With PBEsol, we obtain for ordered ScGa0.5Al0.5O3 (space group P-6m2) a mean electron effective mass of 0.54 electron masses. Calculations on ScInN2 (space group R-3m) (+3% uniaxial strain along [0001], other dimensions held) with optB88-vdW yield a mean electron effective mass of 0.21 electron masses. Experiment gives unstrained WO3 (P21/c) an electron mass of 0.9 m_e (298 K, approximate value). With PBE, we obtain for monoclinic WO3 (space group P21/c) (+0.8% biaxial strain in the (001) plane) a mean electron effective mass of 0.47 electron masses. Calculations on Sr3HfSnO7 (space group I4mm) (+0.75% (001) biaxial strain) with PBEsol yield a mean electron effective mass of 0.44 electron masses. With LDA, we obtain for Bi4SSe3I4 (space group Pm) a mean electron effective mass of 0.29 electron masses. Calculations on Na3ScF6 (space group Fm-3m) with r2SCAN yield a mean electron effective mass of 0.61 electron masses. With PBEsol, we obtain for NaGaO2 (space group R-3m) a mean electron effective mass of 0.30 electron masses. Measurements on unstrained CrSi2 (C40, P6222) find an electron mass of 20.2 m_e (density-of-states). With PBE, we obtain for hexagonal CrSi2 (+2.4% uniaxial strain parallel to [0001]) a mean electron effective mass of 0.84 electron masses. With revPBE, we obtain for Ba3SnS5 (space group I4/mcm) (+3% biaxial strain in the (001) plane) a mean electron effective mass of 0.72 electron masses. With LAK, we obtain for Li2CdTa2O7 (space group I4/mmm) a mean electron effective mass of 0.70 electron masses. With PBEsol, we obtain for BaCdPF (space group P4/nmm) a mean electron effective mass of 0.27 electron masses. With r2SCAN, we obtain for GaPO4 (space group I-4) (+2.4% uniaxial strain parallel to [110]) a mean electron effective mass of 0.55 electron masses. Calculations on La2AlLuO6 (space group Pm) (+0.8% (001) biaxial strain) with PBE yield a mean electron effective mass of 0.53 electron masses. Calculations on ordered W0.5Mo0.5SSe (space group P3m1) (-2% uniaxial strain parallel to [11-20]) with PBE+D3(BJ) yield a mean electron effective mass of 0.66 electron masses. Calculations on MgTiO3 (space group C2/c) with PBE (remark: doubtful) yield a mean electron effective mass of 4.63 electron masses. Calculations on YInGa2O6 (space group P-3m1) with LDA yield a mean electron effective mass of 0.29 electron masses. Experimentally, unstrained SiC (phase not stated) has an electron mass of 0.6 m_e (mean value). With PBEsol, we obtain for SiC (space group P-6m2) (-1% uniaxial strain parallel to [1-100]) a mean electron effective mass of 0.40 electron masses. With LDA, we obtain for ordered In1.5Ga0.5O3 (space group R3) (applied [11-20]–[0001] shear of +3%) a mean electron effective mass of 0.14 electron masses. With PBE, we obtain for ordered SrHf0.5Ti0.5O3 (space group P4/mmm) (at p = 12 GPa) a mean electron effective mass of 0.61 electron masses. With PBE, we obtain for zircon-type GdVO4 (+1% (110) biaxial strain) a mean electron effective mass of 1.10 electron masses. Calculations on ZrTiN2O (space group Cm) with PBE yield a mean electron effective mass of 1.18 electron masses. With PBE, we obtain for double perovskite Ca2TiSiO6 (+4.5% (001) biaxial strain) a mean electron effective mass of 1.10 electron masses. Calculations on ordered In0.75Ga0.25Se (space group P3m1) with PBE+D3(BJ) yield a mean electron effective mass of 0.07 electron masses. Calculations on Cs6OBr4 (space group R-3c) (-2.25% (10-10) biaxial strain) with PBEsol yield a mean electron effective mass of 0.35 electron masses.